First-principles data

vdW-DF-C09 predicts that an Al-on-Zn substitution (site 3 of 3) in Hg2Zn3S5 (Cm, no. 8) (site fraction 1/9) has a computed largest Eg near the Fermi energy of 0.803 eV and a computed energy of the lowest unoccupied state relative to the highest occupied state of 0.000 eV. DFT (LDA) gives an Al-on-Ga substitution in Ga2SSe2 (I41md, no. 109) (site fraction 1/12) a computed largest Eg near the Fermi energy of 1.643 eV and a computed energy of the lowest unoccupied state relative to the highest occupied state of 1.643 eV. DFT-r2SCAN predicts that ZrTiGe4 (F222) has a D(E) averaged from about 0.4 eV below to about 0.4 eV above EF of 0.345 states/eV per atom. HISS predicts that a Sn-on-Ge substitution in Ag2CdGeTe4 (I-42m, no. 121) (site fraction 1/4) has a computed largest Eg near the Fermi energy of 0.922 eV and a computed energy of the lowest unoccupied state relative to the highest occupied state of 0.922 eV. DFT-r2SCAN gives a Ni-on-Al substitution in LaGa6Al (P4/mmm, no. 123) (site fraction 1/4) a D(E) averaged from about 0.4 eV below to about 0.4 eV above EF of 0.334 states/eV per atom. DFT-r2SCAN predicts that a thin (101)-oriented layer of PtTe (thickness ~14 Å, O replacing the outermost Te atoms) has an E_vac − E_VBM of 5.5 eV. DFT-r2SCAN predicts that an Ir-on-Co substitution in Hf2MnCo3 (R-3m, no. 166) (site fraction 1/12) has a substitutional energy of -1.2 eV. HISS gives the (010) facet of Pb3CdSeTe3 (Amm2, no. 38) (8.8 Å thin film) an electron affinity of 3.5 eV. BEEF-vdW gives BaZnTiSe4 (P4/nbm, no. 125) an electron band mass of 1.24 m₀. PET-OMat-S (machine-learned potential) gives Ni2C (I4/mcm, no. 140) a volume of 9 Å³ per atom. DFT-r2SCAN gives the (11-20) facet of HfTiV2N4 (R3m, no. 160) (7.5 Å thin film) a ⟨dNN⟩ of 1.997 Å, a separation of the film's two opposite outermost atomic planes of 6.335 Å and a shortest interatomic contact of 1.867 Å. vdW-DF2 predicts that Ru2CoAl3 (P-3m1, no. 164) has a D(E) averaged from about 0.4 eV below to about 0.4 eV above EF of 0.715 states/eV per atom.